crystal  space group  case  method  remark  result  experiment
fluorite-type VH₂  -  -  GGA-PBE  -  density of states within about 0.2 eV of the Fermi level 0.485 states/eV per atom; mean Fermi velocity 3.365 10⁵ m/s; Drude plasma energy (mean over directions) 4.978 eV; resistivity times mean free path, ρλ (mean over directions) 7.213 10⁻¹⁶ Ω m²  -
B2 RuHf  Pm-3m  -  DFT-LDA  -  density of states within about 0.2 eV of the Fermi level 0.254 states/eV per atom; mean Fermi velocity 7.115 10⁵ m/s  -
rock-salt YSb  -  on the lattice of LaSb  GGA-PBEsol  -  density of states within about 0.2 eV of the Fermi level 0.142 states/eV per atom  -
MoVN₂  No. 25  -  r²SCAN  -  density of states within about 0.2 eV of the Fermi level 0.475 states/eV per atom; mean Fermi velocity 3.909 10⁵ m/s  -
breithauptite (NiSb)  P63/mmc  at 10 GPa  GGA-PBEsol  -  density of states within about 0.2 eV of the Fermi level 0.442 states/eV per atom; Drude plasma energy (mean over directions) 6.640 eV; Drude plasma energy (in the basal plane) 6.847 eV; Drude plasma energy (along c) 6.204 eV; resistivity times mean free path, ρλ (mean over directions) 9.661 10⁻¹⁶ Ω m²; resistivity times mean free path, ρλ (in the basal plane) 9.356 10⁻¹⁶ Ω m²  -
rhombohedral Bi  No. 166  at 2 GPa  r²SCAN  doubtful  density of states within about 0.2 eV of the Fermi level 0.050 states/eV per atom  -
TiRu  Pm-3m  on the lattice of VRu  GGA-PBEsol  -  density of states within about 0.2 eV of the Fermi level 0.252 states/eV per atom; mean Fermi velocity 7.945 10⁵ m/s; Drude plasma energy (mean over directions) 5.540 eV; resistivity times mean free path, ρλ (mean over directions) 12.59 10⁻¹⁶ Ω m²  -
PtGeO₂  No. 166  -  GGA-PBEsol  -  density of states within about 0.2 eV of the Fermi level 0.428 states/eV per atom; mean Fermi velocity 4.318 10⁵ m/s; shear modulus (Hill average) 45.20 GPa; Young's modulus (Hill average) 124.2 GPa; elastic constant C11 188.5 GPa; elastic constant C12 111.1 GPa  -
B2 AlCo  -  at 12 GPa  r²SCAN  -  density of states within about 0.2 eV of the Fermi level 0.308 states/eV per atom; mean Fermi velocity 3.202 10⁵ m/s  -
face-centered cubic Pt  -  -  GGA-PBE  -  density of states within about 0.2 eV of the Fermi level 1.781 states/eV per atom; mean Fermi velocity 4.293 10⁵ m/s; Drude plasma energy (mean over directions) 8.909 eV; resistivity times mean free path, ρλ (mean over directions) 3.454 10⁻¹⁶ Ω m²  plasma energy = 5.1 eV
Au₃Cd  No. 221  -  GGA-PBEsol  -  density of states within about 0.2 eV of the Fermi level 0.303 states/eV per atom; mean Fermi velocity 11.85 10⁵ m/s; shear modulus (Hill average) 23.70 GPa; Young's modulus (Hill average) 67.50 GPa; elastic constant C11 166.3 GPa; elastic constant C12 138.4 GPa  -
1T-PdTe₂  -  -  revTPSS  -  density of states within about 0.2 eV of the Fermi level 0.470 states/eV per atom; mean Fermi velocity 6.520 10⁵ m/s  -
AlNi  No. 187  -  GGA-PBE  -  density of states within about 0.2 eV of the Fermi level 0.394 states/eV per atom; mean Fermi velocity 6.084 10⁵ m/s  -
BaZn2Si2  I4/mmm  on the lattice of BaMg2Si2  GGA-PBEsol  -  density of states within about 0.2 eV of the Fermi level 0.226 states/eV per atom  -
niccolite (NiAs)  -  -  GGA-PBEsol  -  density of states within about 0.2 eV of the Fermi level 0.553 states/eV per atom; mean Fermi velocity 5.749 10⁵ m/s; Drude plasma energy (mean over directions) 6.497 eV; Drude plasma energy (in the basal plane) 6.443 eV; Drude plasma energy (along c) 6.602 eV; resistivity times mean free path, ρλ (mean over directions) 8.164 10⁻¹⁶ Ω m²  -
blue gold (In₂Au)  -  -2% uniaxial strain along [110]  GGA-PBEsol  -  density of states within about 0.2 eV of the Fermi level 0.348 states/eV per atom; mean Fermi velocity 11.26 10⁵ m/s; Drude plasma energy (mean over directions) 7.422 eV; resistivity times mean free path, ρλ (mean over directions) 11.03 10⁻¹⁶ Ω m²; energy relative to the unstrained cell 1.674 meV/atom; uniaxial stress, positive in tension -1.209 GPa  -
LaIr2  Fd-3m  -  r²SCAN  -  density of states within about 0.2 eV of the Fermi level 0.499 states/eV per atom  -
Mo₂TiTa  No. 10  -  r²SCAN  -  density of states within about 0.2 eV of the Fermi level 1.075 states/eV per atom; mean Fermi velocity 4.141 10⁵ m/s; Drude plasma energy (mean over directions) 6.727 eV; resistivity times mean free path, ρλ (mean over directions) 5.983 10⁻¹⁶ Ω m²  -
HfIr3  Pm-3m  +2.4% biaxial strain in the (001) plane, other dimensions held  r²SCAN  -  density of states within about 0.2 eV of the Fermi level 0.689 states/eV per atom; mean Fermi velocity 4.861 10⁵ m/s; Drude plasma energy (mean over directions) 5.703 eV; Drude plasma energy (in the basal plane) 5.559 eV; Drude plasma energy (along c) 5.982 eV; resistivity times mean free path, ρλ (mean over directions) 8.563 10⁻¹⁶ Ω m²  -
Al₂NP  No. 115  -  GGA-PBEsol  -  density of states within about 0.2 eV of the Fermi level 0.103 states/eV per atom; shear modulus (Hill average) 59.36 GPa; Young's modulus (Hill average) 153.7 GPa; elastic constant C11 196.8 GPa; elastic constant C12 80.70 GPa; elastic constant C13 101.7 GPa  -
α-Mg  -  -  r²SCAN  doubtful  density of states within about 0.2 eV of the Fermi level 0.337 states/eV per atom  -
NbTi₂CN₂  No. 107  -  r²SCAN  -  density of states within about 0.2 eV of the Fermi level 0.316 states/eV per atom; Drude plasma energy (mean over directions) 6.780 eV; Drude plasma energy (in the basal plane) 7.875 eV; Drude plasma energy (along c) 3.725 eV; resistivity times mean free path, ρλ (mean over directions) 8.142 10⁻¹⁶ Ω m²; resistivity times mean free path, ρλ (in the basal plane) 6.218 10⁻¹⁶ Ω m²  -
fluorite-type NiSi₂  -  -  DFT-LDA  -  density of states within about 0.2 eV of the Fermi level 0.295 states/eV per atom; mean Fermi velocity 6.782 10⁵ m/s  -
CuAl  No. 194  -  GGA-PBE  -  density of states within about 0.2 eV of the Fermi level 0.257 states/eV per atom; mean Fermi velocity 7.912 10⁵ m/s  -